First-principles data

| compound | symmetry | case | functional | remark | result |
|---|---|---|---|---|---|
| IrAl | Pm-3m | iridium atoms randomly occupying aluminum lattice sites, defect-to-lattice-site ratio 11.8:100, corresponding to 24% of the aluminum positions | r2SCAN on PBEsol geometries | a cell changed shape, which a film might not allow | approximate relative contribution of iridium to the PDOS at EF 100 %; approximate relative contribution of aluminum to the PDOS at EF 0.0 % |
| RhAl | Pm-3m | randomly placed Rh atoms on Al sites, 6.1 per 100 lattice sites, or 12% of the Al sites | r2SCAN on PBEsol geometries | - | approximate relative contribution of rhodium to the PDOS at EF 100 %; approximate relative contribution of aluminum to the PDOS at EF 0.0 % |
| PdAl | P2₁3 | anti-site disordering, LRO parameter 0.75, ordered = 1, random = 0 | r2SCAN on PBEsol geometries | - | approximate relative contribution of aluminum to the PDOS at EF 15 %; approximate relative contribution of palladium to the PDOS at EF 85 % |
| Al₃Sc | Pm-3m | anti-site disordering, LRO parameter 0.00, ordered = 1, random = 0 | r2SCAN on PBEsol geometries | the lattice partly rebuilt itself on relaxing; a cell changed shape, which a film might not allow | approximate relative contribution of scandium to the PDOS at EF 73 %; approximate relative contribution of aluminum to the PDOS at EF 27 % |